Computed values

r²SCAN predicts that the (110) surface of NbPt2 in I4/mmm (9.6 Å film) has a D(E) averaged from about 0.2 eV below to about 0.2 eV above EF of 0.558 states/eV per atom.
vdW-DF2 gives a (10-11)-oriented surface of CuAg6 in R-3 (slab thickness = 14.2 Å) a D(E) averaged from about 0.2 eV below to about 0.2 eV above EF of 0.292 states/eV per atom.
PBEsol+SOC predicts that a (10-10)-oriented surface of TlCoCl3 (thallium cobalt trichloride) in P63/mmc (slab thickness = 5.9 Å) has a D(E) averaged from about 0.2 eV below to about 0.2 eV above EF of 0.846 states/eV per atom, a highest spin moment of any atom of 2.450 Bohr magnetons and a maximum absolute local orbital moment of 0.151 Bohr magnetons.
WC gives TiVS3 in P21/m a D(E) averaged from about 0.2 eV below to about 0.2 eV above EF of 0.583 states/eV per atom.